Task: estimate the GW (G₀W₀@HSE06) result for Ruddlesden-Popper K<sub>3</sub>Zn<sub>2</sub>F<sub>7</sub>.
Answer: onset of the high-absorption region (α ≥ 10/μm) 10.85 eV, R at 589 nm 2.491 %, index of refraction at 589 nm 1.375, 589 nm extinction coefficient 0.000, index of refraction at 193 nm 1.417 and 193 nm extinction coefficient 0.000

Q: What does PET-OMat-S (machine-learned potential) give for Cr6O in P-31m (remark: without LO-TO splitting)?
A: The maximum zone-center phonon frequency (no LO-TO splitting) is 245 cm-1.

Q: What does GGA-PBEsol give for the lutetium molybdenum oxide LuMoO<sub>4</sub> in C2/c?
A: The V/N is 11.6 Å^3/atom.

Q: What does rev-vdW-DF2 give for Ga<sub>2</sub>TeSe in P6<sub>3</sub>mc?
A: The hole eff. mass (directional harmonic avg.) is 0.192 m0, the G<sub>H</sub> is 16.19 GPa, the modulus of elasticity (Hill average) is 40.46 GPa, the c<sub>11</sub> is 76.04 GPa and the c<sub>12</sub> is 18.87 GPa.

Q: What does r2SCANh give for the lead tin zinc sulfide Pb<sub>2</sub>SnZnS<sub>4</sub> in Pm?
A: The theoretical smallest direct gap is 2.557 eV and the median energy of optical excitations is 5.366 eV.

Q: What does r²SCAN give for the lanthanum ruthenium nitride LaRuN<sub>2</sub> in P3<sub>1</sub>21 (at the lattice parameters of LaFeN<sub>2</sub>)?
A: The average nearest-neighbor distance is 2.039 angstrom and the mean bond length between the Ru site and its 4 nearest neighbours is 1.926 angstrom.

Q: What does HSE give for Sc<sub>2</sub>SbS in R-3m (remark: without LO-TO splitting)?
A: The maximum zone-center phonon frequency (no LO-TO splitting) is 295 cm-1.

Q: What does GGA-PBEsol give for Ti<sub>2</sub>SiMoC<sub>4</sub> in P3m1 (remark: without LO-TO splitting)?
A: The maximum zone-center phonon frequency (no LO-TO splitting) is 756 cm-1.

Task: estimate the rSCAN result for the cadmium lead sulfide Cd<sub>3</sub>PbS<sub>4</sub> in Pm-3m.
Answer: electronic DOS in a window of about ±0.2 eV centered on the Fermi energy 0.108 states/eV per atom

Q: What does GGA-PBEsol give for SnCd<sub>4</sub>SeTe<sub>4</sub> in I4/mmm (at the lattice parameters of SnGe<sub>4</sub>SeTe<sub>4</sub>)?
A: The electronic DOS in a window of about ±0.2 eV centered on the Fermi energy is 0.261 states/eV per atom.

Task: estimate the DFT-LDA result for MnWP2 in P63/mmc.
Answer: electronic DOS in a window of about ±0.2 eV centered on the Fermi energy 0.515 states/eV per atom, G<sub>H</sub> 142.3 GPa, modulus of elasticity (Hill average) 353.8 GPa, c<sub>11</sub> 348.9 GPa, c<sub>12</sub> 131.8 GPa and c<sub>13</sub> 175.8 GPa

Q: What does HSE give for MnPdP in P-62m (spins parallel)?
A: The theoretical VBM–CBM gap is 0.00 eV.

Q: What does GGA-PBEsol give for BaAlBO<sub>3</sub>F<sub>2</sub> in P6<sub>3</sub>/m (at 8 gigapascals)?
A: The average electron effective mass is 0.46 m0.

Task: estimate the PET-MAD-S 1.6 (machine-learned potential) result for Ir4MgZnHf2 in I4/mmm.
Answer: G<sub>H</sub> 71.46 GPa, modulus of elasticity (Hill average) 190.8 GPa, c<sub>11</sub> 296.3 GPa, c<sub>12</sub> 79.11 GPa, c<sub>13</sub> 190.0 GPa and c<sub>33</sub> 263.1 GPa

Q: What does PET-OMat-S (machine-learned potential) give for CdHg3STe3 in Amm2?
A: The formation energy is -0.20 eV per atom.

Q: What does DFT-LDA give for LaLiCdAs2 in P3m1 (-1.5% biaxial strain in the (0001) plane)?
A: The hole eff. mass (directional harmonic avg.) is 0.228 m0.